DD-PBE0 on HSE06 geometries run on monoclinic HfO2 (P2_1/c), Ir-on-Hf substitution (Ir(Hf)), charge -2, spin 1/2, about C1 symmetry, nucleus: Ir with 4 O at 1.93 to 2.08 Å and 1 Hf at 2.85 Å, part of the defect and with the most spin (remark: transition-metal guests' couplings missed their lab check; this charge is never the stable one; the orbital term is left out, and may be large; the isotropic part lacks core polarization) finished: anisotropic ¹⁹³Ir hyperfine constant b (A∥ = a + 2b) = -22.7 MHz
hybrid DFT (HSE06) run on 4H-SiC, Ir-on-Si substitution (Ir(Si)), 4H polytype, charge -1, spin 1, on the hexagonal site of Si, about Cs symmetry, nucleus: Ir with 4 C at 2.01 to 2.08 Å, part of the defect and with the most spin (remark: transition-metal guests' couplings missed their lab check; the ground state is unsure; the orbital term is left out, and may be large; the isotropic part lacks core polarization; in a test radical the isotropic part was over 25% off the all-electron value) finished: anisotropic ¹⁹³Ir hyperfine constant b (A∥ = a + 2b) = -13.2 MHz
hybrid DFT (HSE06) run on alpha-quartz SiO2 (P3_221), interstitial Ir atom (Ir(i)), charge 0, spin 1/2, about C1 symmetry, nucleus: Ir with 2 O at 1.97 to 2.11 Å and 1 Si at 2.25 Å, part of the defect and with the most spin (remark: transition-metal guests' couplings missed their lab check; the orbital term is left out, and may be large; the isotropic part lacks core polarization; in a test radical the isotropic part was over 25% off the all-electron value) finished: anisotropic ¹⁹³Ir hyperfine constant b (A∥ = a + 2b) = -13.6 MHz